{"formula": "surface-hydroxylated bixbyite In2O3(111) (3.4 × 10¹⁴ bridging OH/cm²) after HF uptake of 0.6 × 10¹⁴ cm⁻²", "case": "1.78 nm² cell", "xc": "HSE06//r²SCAN+rVV10", "VBM of the upper half of the slab vs. vacuum [eV]": -6.78, "E_LUMO − E_vac for the upper half of the slab [eV]": -4.06}
{"formula": "AlN(10-10), with one OH on each top Al and one H on each top N, after adsorbing 2.2 HCl per nm²", "case": "0.93 nm² cell", "xc": "HSE06//r²SCAN+rVV10", "remark": "a rebuilt layer, which a real surface needn't reach; the starting surface has a lower form", "VBM of the upper half of the slab vs. vacuum [eV]": -8.47, "E_LUMO − E_vac for the upper half of the slab [eV]": -2.63}